Computed values

luzonite Ga3AlAs4, H_i, atomically ordered alloy, each species in equilibrium with its pure elemental phase by DFT-HSE06 (remark: a lower state may be missing; not checked against measurements) -> defect formation energy with EF halfway between the VBM and CBM 1.46 eV, favoured charge state with the Fermi energy at the middle of the band gap 1 e, formation energy (charge +1, Fermi level at VBM) 0.62 eV, formation energy (charge -1, Fermi level at VBM) 2.42 eV
InAlP2 (space group P-4m2), Mg on Al's site, with the pure elements as reservoirs by rev-vdW-DF2 with HSE06 band edges (remark: not checked against measurements) -> defect formation energy with EF halfway between the VBM and CBM 0.31 eV, favoured charge state with the Fermi energy at the middle of the band gap -1 e